DFT results

formula, symmetry, method, calculated minimum direct band gap [eV]
MgCdS2, I-42d, r²SCAN50, 5.738